a Ge vacancy near the interface of SiO2 on Si0.75Ge0.25(110) strained to Si, 6.8 Å into the Si0.75Ge0.25 from interface 1, at a site bonded to 1 Ge + 3 Si / HISS (remark: one site in one model; shallow levels aren't counted; a nearby site is lower; a lower state of another sort isn't counted) / most stable defect charge state with the Fermi energy at the valence-band maximum of Si0.75Ge0.25 0.00 e / q (EF at Si0.75Ge0.25 CBM) -2 e